First-principles data

bare (110)-oriented copper surface, ordered monolayer of the carboxylic acid C7H6O2 (R-COOH → RCOO* + ½ H2, R = phenyl), 4.46 molecules per nm², 2 per cell by optB88-vdW on rev-vdW-DF2 geometries (remark: not checked against measurements; a thicker slab binds a little more weakly) → average reaction energy per adsorbate (uncoated surface and gas as reference, negative = favourable) -1.71 eV
bare SnO<sub>2</sub>(110) in the rutile structure, ordered monolayer of the phosphonic acid C10H6F17O3P (R-PO(OH)2 → RPO3H* + H*, R = 1H,1H,2H,2H-perfluorodecyl, H* on a surface anion), 1.86 molecules per nm², 2 per cell by optB88-vdW on rev-vdW-DF2 geometries (remark: not checked against measurements; sensitive to the slab's thickness; protons moved, so the layer isn't quite the equation's product) → average reaction energy per adsorbate (uncoated surface and gas as reference, negative = favourable) -4.91 eV
bare (111)-oriented palladium surface, ordered monolayer of the phosphonic acid C10H6F17O3P (R-PO(OH)2 → RPO3H* + ½ H2, R = 1H,1H,2H,2H-perfluorodecyl), 3.81 molecules per nm², 1 per cell by rev-vdW-DF2 (remark: not checked against measurements; r2SCAN+rVV10's magnetism here may be an artefact) → average reaction energy per adsorbate (uncoated surface and gas as reference, negative = favourable) -1.54 eV, reaction energy per unit area relative to the uncoated surface and gas-phase molecules (negative = favorable) -5.9 eV/nm², work function of the surface without the monolayer 5.60 eV
clean (10-10) facet of GaN, ordered monolayer of the phosphonic acid C6H2F5O3P (R-PO(OH)2 → RPO3H* + H*, R = pentafluorophenyl, H* on a surface anion), 4.06 molecules per nm², 2 per cell by optB88-vdW on rev-vdW-DF2 geometries (remark: not checked against measurements; protons moved, so the layer isn't quite the equation's product) → average reaction energy per adsorbate (uncoated surface and gas as reference, negative = favourable) -4.94 eV